Computed values

compound	space group	case	theory	remark	result
F2 Hf1 N2 Zr1	P-4m2, #115	-	PET-MAD-S 1.6 (machine-learned potential)	-	bulk modulus 223 GPa
Co1 Ni2 Ru3 Si3	I-4m2, #119	-	SevenNet-l3i5 (machine-learned potential)	without LO-TO splitting	highest zone-center phonon frequency 343 cm⁻¹
Mg1 Pb1 S2	R-3m, #166	-	PBEsol	-	density 5.709 g/cm³; mean distance to the nearest neighbour 2.716 Å; lattice constant a 3.898 Å; lattice constant c 19.60 Å; mean distance from the Mg site to its 6 nearest neighbours 2.645 Å
NbAg	Pmma	-	rev-vdW-DF2	-	formation energy 0.3 eV per atom
BN	F-43m	-3% uniaxial strain along [111]	PBE+D4	-	energy relative to the unstrained cell 17.51 meV/atom; uniaxial stress, positive in tension -32.17 GPa
CdZn3O4	Pm	+1.5% biaxial strain in the (001) plane	BLYP	-	energy relative to the unstrained cell 3.002 meV/atom; mean in-plane stress, positive in tension 2.321 GPa
Ta4WTiC6	C2/m	-1.2% biaxial strain in the (100) plane	r2SCAN	-	lattice constant a 5.460 Å; lattice constant b 9.283 Å; lattice constant c 5.360 Å; density 13.30 g/cm³; mean distance to the nearest neighbour 2.189 Å; shortest distance from W to its first shell of neighbours 2.200 Å
Hf2 N5 Zr3	C2/m, #12	-	PBEsol	-	formation energy -2.0 eV per atom
S1 Se1 Zr1	P3m1, #156	-	rev-vdW-DF2	without LO-TO splitting	highest zone-center phonon frequency 305 cm⁻¹
Ba2 O6 Ru1 Ti1	P4/mmm, #123	(100) in-plane biaxial strain of +1.5%	PET-OMat-S (machine-learned potential)	-	volume 13 Å³ per atom
As1 Bi1 Ga2	P3m1, #156	-	PBEsol	-	bulk modulus 53 GPa
Mo1 Nb1 Se8 W2	P3m1, #156	-	GFN1-xTB (tight binding)	-	density of states within about 0.4 eV of the Fermi level 0.296 states/eV per atom